| crystal | symmetry | case | expt. | functional | result |
|---|---|---|---|---|---|
| Cu3LiTe4Zr | P-43m, No. 215 | shear strain of +1.2% between the [001] and [110] directions | - | DFT-HSE06 | average distance from each atom to its closest neighbor 2.684 Å; d_min(Li–first shell) 2.680 Å; longest Li–neighbour distance in the first coordination sphere 2.681 Å |
| CoCuTi | I4mm, No. 107 | +0.8% isotropic strain within the (001) plane | - | r2SCAN-L | electronic DOS in a window of about ±0.2 eV centered on the Fermi energy 0.704 states/eV per atom; Fermi velocity averaged over the Fermi surface 2.307 10⁵ m/s; spin polarization near E_F -40.43 %; maximum site-projected spin moment 0.809 μ_B |
| trigonal BaSi2 | P-3m1, No. 164 | +0.75% isotropic strain within the (11-20) plane | unstrained BaSi2 (Pnma): band gap 1.3 eV | DFT-HSE06 | computed E_gap 0.00 eV |
| Lu2NbO7Sc | Cmcm, No. 63 | - | - | MACE-MPA-0 (machine-learned potential) | cell volume per atom 12.5 Å³/atom |